First-principles data

| Formula | Symmetry | Functional | E_mix (ref. YInSe₃ and YInS₃, both R3c) [meV per atom] |
|---|---|---|---|
| Y₂In₂Se₃S₃ | P1, triclinic | BEEF-vdW | -0.136 |